Calculated properties

[DFT-r2SCAN] PdCu6Sn (space group P-6m2): ωp = 5.69 eV, Fermi-surface rms average of vF = 7.63 ×10⁵ m/s, bulk resistivity × electron mean free path = 12.1 ×10⁻¹⁶ Ω m², lowest free-carrier plasma energy = 5.24 eV, largest principal plasma frequency = 6.49 eV, resistivity × MFP along the best axis = 9.57 ×10⁻¹⁶ Ω m²